Calculated properties

crystal & symmetry & system & method & E$_{vac}$ − E$_{VBM}$ [eV] \\
\hline
tetragonal CdZn$_4$S$_4$Se & I-4m2 & (100) surface plane, slab thickness = 7.8 Å & r2SCAN+D4 & 6.1 \\